Compound  Case  Theory  Remark  IR intensity per cell with the field normal to the surface [km/mol]
hydroxylated α-cristobalite SiO2(101) (single silanols, 4.9 OH/nm²)  band of the symmetric N-C stretch of CH3 bonded to N (mixed with the rock of CH3 bonded to N; 3 modes per cell) at the reacting site after the step B-O-H* + Hf(NMe2)4 → B-O-Hf(NMe2)3* + HNMe2 (earlier: BCl3 binds at O-H and loses Cl as HCl, then H2O replaces the grafted group's Cl with OH, releasing HCl (twice)), 1.6 nm² cell  rev-vdW-DF2  not checked against measurements; the product may have lower forms  17